Computed values

We ran r²SCAN+rVV10 on K incorporated on the Ba sublattice in Ba4GeSiS8 (Pmc21, No. 26) and found that its room-temperature linewidth of the acceptor emission band is 0.479 eV.
We ran the study of a defect (r²SCAN, along one configuration coordinate) on Co on Ni's site in Mg2Ni3O8 (C2/m) and found that its room-temperature linewidth of the acceptor emission band is 0.22 eV.
When Sn on Sb's site in ScSb3Te6 (R-3m) is calculated with the study of a defect (r²SCAN+rVV10, along one configuration coordinate), the room-temperature linewidth of the acceptor emission band is 0.16 eV.
We ran the study of a defect (r²SCAN+rVV10, along one configuration coordinate) on P incorporated on the S sublattice in Hg2SiS4 (I-4, No. 82) and found that its room-temperature linewidth of the acceptor emission band is 0.42 eV and its total Huang-Rhys (HR) factor of the defect centre is 21.7.
We ran the study of a defect (r²SCAN+rVV10, along one configuration coordinate) on As on Se's site in Ag2SiSe3 (Cmc21) and found that its room-temperature linewidth of the acceptor emission band is 0.18 eV.
We ran the study of a defect (r²SCAN, along one configuration coordinate) on Ni incorporated on the Cu sublattice in Cu6TaVS8 (copper tantalum vanadium sulfide) (P-4m2, No. 115) and found that its room-temperature linewidth of the acceptor emission band is 0.14 eV.
We ran the study of a defect (r²SCAN, along one configuration coordinate) on Pd incorporated on the Ag sublattice in Ag3SbS4 (Pmn21, No. 31) and found that its room-temperature linewidth of the acceptor emission band is 0.18 eV.
We ran the study of a defect (r²SCAN, along one configuration coordinate) on Sb on Te's site in Cu2ZnSiTe2S2 (C2) and found that its room-temperature linewidth of the acceptor emission band is 0.18 eV.